Computed values

HSE06 on r2SCAN geometries run on AlP:Cd (F-43m, N_Cd = 7.6×10²⁰ cm⁻³, 3.12% of Al sites), periodic array of neutral dopants, at the undoped r2SCAN lattice, no spin-orbit coupling (remark: not checked against measurements) finished: calculated undoped band-gap energy Eg0 = 2.285 eV
r2SCAN+rVV10 run on ZnF2(110), ligand transfer F* + CCl4 → Cl* + CFCl3, which hands Cl to a top Zn atom (originally bonded to 5 F), 1.65 nm² cell (remark: the saddle may be that of another motion) finished: zero-point correction to the activation barrier from the adsorbed state = -0.01 eV, ZPE correction to ETS (referenced to separated reactants) = -0.01 eV
PBEsol on HSE06 geometries run on 4H-SiC (P63mc), As on Si's site next to Si on C's site, 4H polytype, charge 0, spin 1/2, on the hexagonal site of C and the quasi-cubic site of Si, about Cs symmetry, nucleus: Si with 3 Si at 2.16 to 2.18 Å and 1 As at 2.21 Å, part of the defect, 2.21 Å from the atom with the most spin (remark: this charge is never the stable one) finished: Voronoi spin population of the atom = 0.004 electrons
PBEsol on HSE06 geometries run on cubic Y2O3 (Ia-3), Hf on Y's site next to interstitial H, charge -1, spin 1/2, on the Y site with 6 O at a mean 2.28 Å, about C1 symmetry, nucleus: O with 4 Y at 2.21 to 2.30 Å, 2.25 Å from the atom with the most spin (remark: the sign means little, as η is near 1) finished: oxygen-17 quadrupole coupling constant (QCC) = -0.87 MHz
HSE06 run on ferroelectric orthorhombic HfO2, In_Hf defect, charge 0, spin 1/2, about C1 symmetry, nucleus: In with 7 O at 2.07 to 2.47 Å, part of the defect, 2.47 Å from the atom with the most spin (remark: a lower, rearranged state exists; the electron may be partly the host's own; the isotropic part lacks core polarization) finished: A_iso(¹¹⁵In) = -101 MHz, axial hyperfine parameter b for indium-115 (with A∥ = a + 2b) = 2.46 MHz
HSE06 run on beta-Ga2O3, Be_Ga defect, charge +1, spin 1, on the Ga site with 4 O at a mean 1.84 Å, about C1 symmetry, nucleus: O with 1 Be at 1.79 Å and 2 Ga at 2.15 to 2.18 Å, with the most spin (remark: a lower, rearranged state exists) finished: p contribution to the site's PAW-sphere spin magnetisation = 0.736 electrons
r2SCAN with a full core hole run on amorphous In-Ga-Zn-O (In:Ga:Zn = 2:1:3), O atom (neighbours Ga at 1.88 Å (which has 4 O), Zn at 2.00 Å (4 O), In at 2.14 Å (5 O), In at 2.38 Å (6 O)), defect-free, quenched sample 7, 1 eV broadening, energy scale calibrated to ZnO's measured peak (remark: such values missed their lab check; a learned potential made the glass) finished: oxygen K-edge XAS onset (0.25 Mb cross-section threshold) = 532.19 eV, centroid energy of the O K-edge absorption spectrum between 528 and 548 eV = 538.28 eV, energy of the 1st of 2 peaks in the oxygen K-edge X-ray absorption spectrum = 534.1 eV, O K-edge absorption peak energy (2nd of 2 peaks) = 537.1 eV
HSE06 on r2SCAN geometries run on amorphous In-Ga-Zn-O (In:Ga:Zn = 5:1:6), Zn atom (bonded to 4 O; to 5 O without the defect; 3.68 Å from the defect) at an O vacancy (charge 0; the missing O was bonded to 4 Zn; nearest metals Zn at 1.6 Å, Zn at 1.6 Å, Zn at 1.7 Å, Zn at 2.1 Å and Ga at 3.5 Å) (remark: such values missed their lab check; a learned potential made the glass) finished: C_Q (e²qQ/h) of ⁶⁷Zn = -18.2 MHz
B2GP-PLYP-D3(BJ)//ωB97X-D3(BJ) run on gas-phase dissociative ionization e⁻ + InMe2(NMe2) → InMe2 + NMe2⁺ (rearranged) + 2 e⁻ (remark: not checked against measurements) finished: 0 K thermochemical threshold energy = 8.46 eV
rev-vdW-DF2 run on Ru(0001) with no preadsorbed species, band of the twist of CH2 bonded to C and two Ru (one mode per cell) at the reacting site after the step Et* → CH2=CH2* + H* (earlier: Et is adsorbed alone), 1.0 nm² cell (remark: such values missed their lab check in r2SCAN+rVV10; the product may have lower forms) finished: ω_harm = 822 1/cm
r2SCAN-D4//ωB97X-D3(BJ) run on gas-phase ligand scrambling SiH2(CH3)2 + SiH4 → 2 SiH3CH3 (remark: not checked against measurements) finished: singlet TS enthalpy relative to isolated reactants (T = 298 K) = 276.3 kJ/mol
ωB97X-D3(BJ) run on the gas-phase abstraction Ta(CH3O)5 + O → Ta(CH3O)4(HCHO) + OH finished: first reactant's reacting C–H bond length = 1.10 Å, Mayer bond order of the first reactant's reacting carbon–hydrogen bond = 0.96, Ta Hirshfeld charge (first reactant) = 0.87 e, q_Hirshfeld(C) at the reaction site in the first reactant = -0.03 e